First-principles data

LDA predicts that a monoclinic Ge5STe4(010) slab (Cm, #8) (film thickness 4.1 Å) (remark: doubtful) has a computed Eg (direct) of 0.651 eV.

r2SCANh gives monoclinic W2Mo3S3Se7 (Cm, #8) a computed Eg (direct) of 2.094 eV.